DFT results

[r2SCAN on HSE06 geometries] GaP, complex of Si at the Ga position and a vacant P site, charge -1, spin 1/2, about C1 symmetry, nucleus: P with 4 Ga at 2.35 to 2.41 Å, 2.41 Å from the atom with the most spin (remark: a lower, rearranged state exists; the isotropic part lacks core polarization): isotropic ³¹P hyperfine coupling a = 163 MHz, axial ³¹P hyperfine coupling b (A∥ = a + 2b) = 19.6 MHz
[rev-vdW-DF2] pristine (110) surface of rutile SnO2, ordered monolayer of the sulfonic acid C6H6O3S (R-SO3H → RSO3* + H*, R = phenyl, H* on a surface anion), Γ = 2.33 molecules nm⁻², 1/cell (remark: this kind of calculation missed its lab check; sensitive to the slab's thickness; such changes were mostly too negative): change in work function on coating (the step in the vacuum level, with no band bending) = -1.42 eV
[r2SCAN meta-GGA] HfZrO4 in Pc, La on Zr's site next to N on O's site, polar orthorhombic phase, Hf and Zr in alternate (001) planes, charge +2, on the O site with 2 Hf at 2.04 to 2.13 Å and 1 Zr at 2.17 Å, atom: Hf with 6 O at 2.08 to 2.22 Å and 1 N at 2.28 Å, 2.2 Å from the defect: Bader charge of Hf (ground state) = 2.61 e, change in the Bader charge of Hf (from the perfect crystal) = -0.05 e
[optB88-vdW//rev-vdW-DF2] SiH2I adsorbed on a MnP-type RhSi(011) slab (axes b < a < c), Si-terminated and precovered with 20.2 Rh per nm², surface cell area 1.58 nm² (remark: the same calculation in rev-vdW-DF2 missed its lab check on clean surfaces; an adsorbed state may be short-lived): formation energy (against SiH4(g), HI(g) and H2(g)) = -3.74 eV, change in adsorption energy from the clean surface (positive if weaker) = -1.51 eV
[HSE06 hybrid DFT] hexagonal La2O3 in P-3m1, Gd at the La position (remark: r2SCAN misplaces the host's 4f levels; the host's gap may be too narrow; the carriers may be the host's own): transition level below conduction band (0/-1) = 0.27 eV
[RPBE] cubic CuBe in Pm-3m, fully relaxed (110)[001] shear deformation (remark: past the first instability in r2SCAN): true shear stress (at 14% shear strain) = 13.0 GPa, true shear stress (at 17.5% shear strain) = 14.7 GPa, true shear stress (at 21% shear strain) = 15.5 GPa, true shear stress (at 24.5% shear strain) = 15.5 GPa, true shear stress (at 28% shear strain) = 15.0 GPa
[HSE06 hybrid DFT] monoclinic ZrO2, complex of La at the Zr position and Nb at the Zr position, charge -1, spin 1/2, about C1 symmetry, nucleus: Zr with 7 O at 2.06 to 2.27 Å, 3.4 Å from the atom with the most spin (remark: not checked against measurements): quadrupole coupling eQVzz/h of ⁹¹Zr = -23.7 MHz, field-gradient asymmetry η = 0.10
[r2SCAN meta-GGA] baddeleyite-type HfO2, complex of Zr at the Hf position and a Li interstitial defect, net charge +1 e: Bader charge of Hf (one atom 3.0 Å from the defect's centre) = 2.60 e, Bader charge of O (one atom 3.0 Å from the defect's centre) = -1.35 e, Bader charge of O (mean over 2 atoms 3.1 Å from the defect's centre) = -1.33 e, Bader charge of O (one atom 3.3 Å from the defect's centre) = -1.35 e, Bader charge of O (one atom 3.6 Å from the defect's centre) = -1.35 e, Bader charge of O (one atom 3.7 Å from the defect's centre) = -1.36 e